At the GGA-PBEsol level, Pb4Pd3 [R-3m] shows a density of states within about 0.2 eV of the Fermi level of 0.424 states/eV per atom.

At the GGA-PBEsol level, NbMo2Ge2Si4 [Fmm2] shows an elastic Debye temperature of 626.6 K.

According to GLLB-SC, BrCu2Ga4IS6 [P1] (at 1.5 GPa) has a calculated smallest direct gap of 2.391 eV.

At the GGA-PBEsol level, Au3SnSr [P4/nmm] shows a volume of 24 Å³ per atom.

At the GGA-PBEsol level, AgCo4Ti5 [P4/mmm] (+1% uniaxial strain along [110]) shows a spin polarisation near the Fermi level of 11.00 % and a uniaxial stress, positive in tension of 1.300 GPa.

At the HISS level, Al8Ir [I4/mmm] (-1.5% biaxial strain in the (110) plane) shows a density of states within about 0.2 eV of the Fermi level of 0.344 states/eV per atom, an energy relative to the unstrained cell of 5.205 meV/atom and a mean in-plane stress, positive in tension of -3.864 GPa.

At the r²SCAN level, C4H10Cl2N10Zn [C2/c] (at 16 GPa) (remark: doubtful) shows an electron effective mass of 2.83 electron masses.

At the r²SCAN level, Mo2O8TiW [Cm] shows a volume of 13 Å³ per atom.

At the SG4 level, Nb5Ta4 [P-3m1] shows a volume of 18 Å³ per atom.

According to PBEsol+DMFT, CdMoN2 [P63mc] has a largest lasting moment of a d shell in the paramagnet of 0.053 μB, a largest instantaneous moment of a d shell of 1.667 μB and a mass enhancement of the quasiparticles of 1.043.

According to MS-PBEl, Ga2Se2Te [I41md] (-1% biaxial strain in the (100) plane) has a hole mass (harmonic mean over directions) of 0.508 m_e, an energy relative to the unstrained cell of 1.380 meV/atom and a mean in-plane stress, positive in tension of -0.505 GPa.

At the r²SCAN+D3(BJ) level, AsTe2 [C2/m] shows a calculated band gap of 0.2 eV.